Computed values

With PBEsol ΔSCF on r2SCAN+rVV10 geometries, we obtain for an O atom (in Cl2HOSi; bonded to H and Si; donating an H bond to O) of the adsorbed product of the step O-SiCl3* + H2O → O-SiCl2(OH)* + HCl (earlier: SiCl4 binds at O-H and loses Cl as HCl) on amorphous SiO2 surface with OH at an areal density of 4.1 nm⁻² (surface coverage 0.69 nm⁻²) (remark: not checked against measurements; one small patch, and a learned potential made the glass; the surface is metastable, as it has a lower form; the product may have lower forms) an O 1s core-level shift with respect to O bound to 2 H atoms in gaseous H2O of -1.65 eV.
Calculations on an O atom (of a hydroxyl; neighbours Ga at 2.05 Å (which has 5 O), In at 2.15 Å (3 O); H at 0.969 Å; 0.97 Å from the defect) at interstitial H (charge -1; as a hydroxyl; nearest metals Ga at 2.4 Å, In at 2.5 Å, Ga at 3.0 Å, In at 3.3 Å and Ga at 3.3 Å) in amorphous In-Ga-Zn oxide (In:Ga:Zn = 1:2:1) with LAK ΔSCF on r2SCAN geometries (remark: a learned potential made the glass; metals trap two of the electrons, and in HSE06 such forms are almost never as stable as charge +1; includes a lasting rearrangement of the glass; without the cell's charged background, about 0.2 eV higher per unit of positive charge) yield an O 1s BE shift vs. mean O BE of the defect-free film of 1.22 eV.
With r2SCAN ΔSCF, we obtain for an O atom (of a hydroxyl; neighbours Zn at 1.96 Å (which has 4 O), In at 2.13 Å (6 O); H at 0.966 Å; 0.97 Å from the defect) at interstitial H (charge -1; as a hydroxyl; nearest metals Zn at 2.4 Å, In at 2.5 Å, Zn at 2.6 Å, In at 2.6 Å and Zn at 2.8 Å) in amorphous In-Zn mixed oxide with a molar In-to-Zn ratio of 1:3 (remark: a learned potential made the glass; metals trap two of the electrons, and in HSE06 such forms are almost never as stable as charge +1; includes a lasting rearrangement of the glass; without the cell's charged background, about 0.2 eV higher per unit of positive charge) an O 1s BE shift vs. mean O BE of the defect-free film of 1.27 eV.
Calculations on an O atom (neighbours Ga at 1.89 Å (which has 4 O), In at 2.10 Å (5 O), In at 2.13 Å (4 O); 2.52 Å from the defect) at interstitial H (charge -1; as H on metal; nearest metals Zn at 1.8 Å, In at 1.9 Å, Ga at 2.9 Å, Zn at 3.1 Å and In at 3.1 Å) in amorphous In-Ga-Zn oxide (In:Ga:Zn = 3:2:1) with LAK ΔSCF on r2SCAN geometries (remark: not checked against measurements; a learned potential made the glass; usually not the lowest form at this charge; without the cell's charged background, about 0.2 eV higher per unit of positive charge) yield an O 1s BE shift vs. mean O BE of the defect-free film of -0.27 eV.
Calculations on an O atom (neighbours Zn at 1.98 Å (which has 4 O), In at 2.08 Å (5 O), In at 2.13 Å (4 O), Ga at 2.32 Å (4 O); 2.23 Å from the defect) at an O vacancy (charge 0; the missing O was bonded to 1 In, 2 Ga and 1 Zn; nearest metals Ga at 1.5 Å, Ga at 1.7 Å, Zn at 2.2 Å, In at 2.4 Å and Ga at 3.5 Å) in amorphous InGaZnO4 with HSE06 ΔSCF on r2SCAN geometries (remark: not checked against measurements; a learned potential made the glass) yield an O 1s BE shift vs. mean O BE of the defect-free film of 0.11 eV.
Calculations on an O atom (of a hydroxyl; neighbours In at 2.15 Å (which has 6 O), In at 2.19 Å (6 O), In at 2.37 Å (5 O); H at 0.971 Å; 0.97 Å from the defect) at interstitial H (charge +1; as a hydroxyl; nearest metals In at 2.6 Å, In at 2.6 Å, In at 2.7 Å, In at 2.8 Å and Zn at 3.5 Å) in In-Ga-Zn oxide (amorphous, 5:1:6 metal atomic ratio) with HSE06 ΔSCF on r2SCAN geometries (remark: a learned potential made the glass; includes a lasting rearrangement of the glass; without the cell's charged background, about 0.2 eV higher per unit of positive charge) yield an O 1s BE shift vs. mean O BE of the defect-free film of 1.86 eV.
With HSE06 ΔSCF on r2SCAN geometries, we obtain for an O atom (of a hydroxyl; neighbours Zn at 2.07 Å (which has 5 O), Zn at 2.24 Å (4 O), In at 2.27 Å (6 O); H at 0.982 Å; 0.98 Å from the defect) at interstitial H (charge -1; as a hydroxyl; nearest metals Zn at 2.3 Å, Zn at 2.4 Å, Ga at 2.5 Å, Ga at 2.6 Å and In at 2.6 Å) in In-Ga-Zn oxide (amorphous, 3:1:1 metal atomic ratio) (remark: a learned potential made the glass; it may ionize in a larger cell; metals trap two of the electrons, and in HSE06 such forms are almost never as stable as charge +1; without the cell's charged background, about 0.2 eV higher per unit of positive charge) an O 1s BE shift vs. mean O BE of the defect-free film of 1.40 eV.
With HSE06 ΔSCF on r2SCAN geometries, we obtain for an O atom (neighbours Zn at 1.94 Å (which has 3 O), Zn at 1.96 Å (4 O), Zn at 2.11 Å (4 O), Zn at 2.26 Å (4 O); 2.72 Å from the defect) at an O vacancy (charge 0; the missing O was bonded to 1 In, 1 Ga and 2 Zn; nearest metals Ga at 1.7 Å, Zn at 1.7 Å, In at 1.8 Å, Zn at 2.3 Å and In at 3.4 Å) in In-Ga-Zn oxide (amorphous, 1:1:2 metal atomic ratio) (remark: not checked against measurements; a learned potential made the glass) an O 1s BE shift vs. mean O BE of the defect-free film of -0.23 eV.
With PBEsol ΔSCF on r2SCAN+rVV10 geometries, we obtain for an O atom (in a molecule with no bond to the surface; bonded to H and C; donating an H bond to N) of intact adsorbed HCOOH on amorphous Si3N4 slab terminated by NH2 (4.3 nm⁻²) and NH (4.3 nm⁻²) (surface coverage 0.86 nm⁻²) (remark: not checked against measurements; one small patch, and a learned potential made the glass; the surface is metastable, as it has a lower form) an O 1s binding energy shift relative to O bonded to H and C in gas-phase HCOOH of -3.71 eV.
With HSE06 ΔSCF on r2SCAN geometries, we obtain for an O atom (of a hydroxyl; neighbours Ga at 1.91 Å (which has 4 O), Ga at 1.95 Å (4 O); H at 0.993 Å; 0.99 Å from the defect) at interstitial H (charge +1; as a hydroxyl; nearest metals Ga at 2.4 Å, Ga at 2.5 Å, Ga at 2.5 Å, Ga at 2.7 Å and In at 3.2 Å) in In-Ga-Zn oxide (amorphous, 1:3:2 metal atomic ratio) (remark: a learned potential made the glass; without the cell's charged background, about 0.2 eV higher per unit of positive charge) an O 1s BE shift vs. mean O BE of the defect-free film of 1.42 eV.
With r2SCAN ΔSCF, we obtain for an O atom (neighbours Ga at 1.80 Å (which has 4 O), Zn at 1.96 Å (4 O), In at 2.16 Å (6 O); H at 2.27 Å; 2.28 Å from the defect) at interstitial H (charge -1; as H on metal; nearest metals In at 1.8 Å, In at 2.0 Å, Ga at 2.8 Å, In at 3.1 Å and Zn at 3.2 Å) in In-Ga-Zn oxide (amorphous, 2:2:1 metal atomic ratio) (remark: not checked against measurements; a learned potential made the glass; usually not the lowest form at this charge; without the cell's charged background, about 0.2 eV higher per unit of positive charge) an O 1s BE shift vs. mean O BE of the defect-free film of -0.28 eV.
Calculations on an O atom (in CHO2; bonded to C, and to Ti of the surface; one of 2 alike) of reacted HCOOH (split into CHO2 (on Ti) and H (on N)) on bare (100) face of TiN (surface coverage 0.86 nm⁻²) with PBEsol ΔSCF on r2SCAN+rVV10 geometries (remark: not checked against measurements; other products may be lower) yield an O 1s binding energy plus the adsorbate-free surface's work function minus the 1s binding energy of O bonded to C in gaseous HCOOH of -3.87 eV.
With PBEsol ΔSCF on r2SCAN geometries, we obtain for an O atom (bonded to 1 Hf at 2.03 Å and 3 Ti at 2.12 to 2.15 Å; 3.1 Å from the defect's centre; 1.2 Å outside the electrode's outer plane that the polarization points towards) at Al on Hf's site (3.1 Å into the orthorhombic Hf0.5Zr0.5O2 from the electrode's outer plane that the polarization points towards) in a stack of TiN(111)/o-Hf0.5Zr0.5O2/TiN(111) capacitor with 5.6 excess O atoms/nm² (remark: atoms' shifts narrowly missed their lab check; one small model of the interface; the oxide has a head-to-head domain wall) an O 1s binding energy shift with respect to the same atom without the defect of -0.46 eV, an O 1s initial-state shift referenced to the same atom without the defect of -0.57 eV and a core-hole screening contribution to the O 1s shift with respect to the same atom in the absence of the defect of 0.11 eV.
Calculations on an O atom (bonded to 3 Hf at 2.06 to 2.22 Å; 3.0 Å from the defect's centre; 3.2 Å into the monoclinic HfO2(001) from the electrode's outer plane) at interstitial O (2.1 Å into the monoclinic HfO2(001) from the electrode's outer plane) in a stack of Ti3AlC(001)/m-HfO2(001)/Ti3AlC(001) stack with PBEsol ΔSCF on r2SCAN geometries (remark: atoms' shifts narrowly missed their lab check; one small model of the interface; includes a wider rearrangement of the stack; the stack's own moments are left out) yield an O 1s binding energy shift with respect to the same atom without the defect of -0.19 eV, an O 1s initial-state shift referenced to the same atom without the defect of -0.23 eV and a core-hole screening contribution to the O 1s shift with respect to the same atom in the absence of the defect of 0.04 eV.
With r2SCAN ΔSCF, we obtain for the C_{O}–Mg_{Hf} complex in m-HfO2 (charge +2, on the O site with 3 Hf at 2.04 to 2.14 Å, atom: O with 1 C at 1.31 Å, 1 Mg at 2.23 Å and 2 Hf at 2.42 to 2.63 Å, 1.3 Å from the defect) (remark: such values missed their lab check) an O 1s BE shift referenced to the same crystallographic site in the pristine host of 2.85 eV, an O 1s core-level binding energy shift relative to the average over O sites in the perfect crystal of 2.60 eV, an initial-state component of the oxygen 1s XPS chemical shift, referenced to the same crystallographic site in the defect-free host of 2.54 eV and a final-state term of the O 1s CLS (referenced to the equivalent site in the defect-free bulk) of 0.31 eV.
Calculations on an O atom (of a hydroxyl; neighbours Ga at 1.91 Å (which has 5 O), Zn at 2.02 Å (4 O); H at 0.989 Å; 0.99 Å from the defect) at interstitial H (charge -1; as a hydroxyl; nearest metals Zn at 2.3 Å, Ga at 2.4 Å, Zn at 2.7 Å, In at 2.8 Å and Ga at 2.8 Å) in amorphous In-Ga-Zn oxide (In:Ga:Zn = 3:1:2) with LAK ΔSCF on r2SCAN geometries (remark: a learned potential made the glass; it may ionize in a larger cell; metals trap two of the electrons, and in HSE06 such forms are almost never as stable as charge +1; includes a lasting rearrangement of the glass; without the cell's charged background, about 0.2 eV higher per unit of positive charge) yield an O 1s BE shift vs. mean O BE of the defect-free film of 1.31 eV.